Computed values

[PET-MAD-S 1.6 (machine-learned potential)] Ge4SeSTe2, sheet (remark: doubtful: it relaxed to a cell whose proportions differ from the given one's by over 8%): mixing energy relative to isostructural Ge₂SeTe and Ge₂STe sheets = -0.141 meV atom⁻¹
[r2SCAN+D3(BJ)] monoclinic Zr₂Pt₄S₆AsSe₅ (No. 8), distant pair (remark: doubtful: the result may have an error that comes from the set-up or the analysis): pair interaction energy (negative = attractive) = 1.526 eV
[EAM (force field)] (101) tetragonal Ta₄PtNi surface (No. 124), 7.8-Å-thick slab: surface formation energy = 2.13 J m⁻²
[SG4] cubic Pd₂AgTe₄ (No. 227), Bi(Ag) defect, sublattice concentration 1/8 (remark: doubtful): ΔE_sub = 0.41 eV
[TM] Ag4BiSb (F-43m), neutral N interstitial, 24-atom cell: DOS near EF (about ±0.4 eV) = 0.352 states/eV per atom
[GGA-PBEsol] rhombohedral Ti₃Rh₄Au (No. 166), Au(Rh)× defect (11-fold site), 32-site supercell: DOS near EF (about ±0.4 eV) = 0.797 states/eV per atom
[MS1] HfSnPtSe₆, two-dimensional crystal: computed widest DOS gap near the Fermi level EF = 1.153 eV, computed gap between the highest occupied and lowest unoccupied levels = 1.153 eV
[r²SCAN] (010) monoclinic Zr₂TiC₂ surface (No. 12), 4.7-Å-thick slab: electron work function = 3.51 eV